compound  space group  method  result
LaZn2  #227  r²SCAN  plasma energy ħω_p 4.45 eV; rms band velocity at the Fermi level 6.19 ×10⁵ m/s; λ × ρ0 15.8 ×10⁻¹⁶ Ω m²
CaLa3GaSi3  #25  r²SCAN  plasma energy ħω_p 2.21 eV; rms band velocity at the Fermi level 3.25 ×10⁵ m/s; λ × ρ0 35.5 ×10⁻¹⁶ Ω m²; plasma frequency along the direction where it is lowest 0.79 eV; plasma frequency along the direction where it is highest 3.14 eV; ρλ product along the best axis 19.8 ×10⁻¹⁶ Ω m²